First-principles data

Within HSE06 on r²SCAN geometries, an In atom (with a share of the trapped electrons; neighbours O at 2.10, 2.16, 2.25 and 2.35 Å; nearest metal In at 2.94 Å; 1.9 Å from the defect) at an O vacancy with one H 2.4 Å away (charge -1; as H on metal; the missing O was bonded to 1 In, 1 Ga and 2 Zn; the metals nearest to the vacant site are In at 1.7 Å, In at 1.9 Å, Ga at 2.5 Å, In at 2.5 Å and In at 3.4 Å) in a-In–Ga–Zn–O with cation ratio In:Ga:Zn = 3:2:1 (remark: such values missed their lab check, which had only other elements; a learned potential made the glass; it may ionize in a larger cell; metals trap two of the electrons, and in HSE06 such forms are almost never as stable as charge +1; the sign means little, as η is near 1) is found to have a ¹¹⁵In NMR quadrupolar coupling parameter C_Q of -235 MHz and an electric field gradient asymmetry parameter of 0.86.
Within DD-r²SCAN, Co on Zn's site in zinc-blende ZnSe (space group F-43m) (in its lowest form at each charge) (remark: not checked against measurements) is found to have a triply degenerate eigenvalue of the elastic dipole tensor (q = 0, > 0 for dilatation of the crystal) of -0.3 eV.
A C atom (in C7H12NOZr; bonded to 3 H and N; one of 2 alike) of the adsorbed product of the step O-Zr(C5H5)(NMe2)2* + H2O → O-Zr(C5H5)(NMe2)(OH)* + HNMe2 (earlier: ZrCp(NMe2)3 binds at O-H and loses NMe2 as HNMe2) on HfO2(-111) (monoclinic, hydroxylated, 2.3 terminal OH nm⁻² + 2.3 bridging OH nm⁻²) (adsorption density 0.76 nm⁻²) was studied in r²SCAN ΔSCF on r²SCAN+rVV10 geometries (remark: not checked against measurements; the product may have lower forms), where its C 1s BE shift vs. C bonded to 3 H and N in ZrCp(NMe2)3(g) equals -0.45 eV, its initial-state part of the C 1s shift (relative to C bonded to 3 H and N in gaseous ZrCp(NMe2)3) equals 0.59 eV and its core-hole screening (final-state) term of the C 1s binding energy shift w.r.t. C with 3 H and one N neighbors in gas-phase CpZr(NMe2)3 equals -1.04 eV.
A beryllium–magnesium defect pair (BeAl–MgAl) in aluminium nitride (AlN) (charge 0, spin 1, about C1 symmetry, nucleus: N with 3 Al at 1.88 to 1.89 Å, with the most spin) was studied in DD-PBE0 on HSE06 geometries, where its isotropic hyperfine parameter A_iso of ¹⁴N equals 10.5 MHz, its nitrogen-14 anisotropic hyperfine parameter (A∥ − a)/2 equals 17.7 MHz, its ¹⁴N quadrupole coupling constant e²qQ/h equals 5.76 MHz and its spin density integrated over the atom's Voronoi cell equals 0.765 electrons.
In at the coincidence interface of Rh(111) with Ti-terminated TiN(111) (one solute atom per 1.00 nm², matched at 16:13 surface cells, rotated by 13.9°, TiN strained by -0.4% and -0.4%) was studied in DFT (r2SCAN) (remark: this method missed its lab check; an idealized interface, with no sites tried inside the TiN; the conductor would break within itself first), where its change in ideal work of separation per segregant atom, Rice-Wang thermodynamic model, segregant on the Rh fracture surface (negative if embrittling) equals -1.18 eV and its areal change in interface separation energy caused by the solute, solute left on the Rh surface equals -0.19 J/m2.
gaseous dmbd (name: 2,3-dimethyl-1,3-butadiene) was studied in G0W0@ωB97X-D3(BJ)//ωB97X-D3(BJ), where its binding energy of occupied level 1, counted from the highest, with levels of like energy grouped equals 8.9 eV, its binding energy of occupied level 2, counted from the highest, with levels of like energy grouped equals 10.7 eV, its binding energy of occupied level 3, counted from the highest, with levels of like energy grouped equals 11.9 eV, its binding energy of occupied level 4, counted from the highest, with levels of like energy grouped equals 12.8 eV, its binding energy of occupied level 5, counted from the highest, with levels of like energy grouped equals 13.5 eV and its binding energy of occupied level 6, counted from the highest, with levels of like energy grouped equals 13.7 eV.
Within r²SCAN with semicore states, an O atom (bonded to 1 In and 2 Ga at 1.83 to 2.12 Å) (the higher in coupling of 2 such) in amorphous In-Ga mixed oxide with a molar In-to-Ga ratio of 1:5 (pristine structure from quench run 7) (remark: such values missed their lab check; a learned potential made the glass) is found to have a NQCC C_Q for ¹⁷O of 5.39 MHz.
Within rev-vdW-DF2, SiF4_ad on the Si-terminated (112) facet of tetragonal WSi2 in the presence of 14.5 preadsorbed silicon atoms per nm² (surface cell area 1.24 nm²) (remark: an adsorbed state may be short-lived; the search may have missed a lower arrangement of the layer) is found to have a net charge of the adsorbed species by Bader analysis of -0.06 e, a ΔΦ_ads of 0.02 eV and an upper end of the adsorbate's harmonic vibrational spectrum of 983 cm^-1.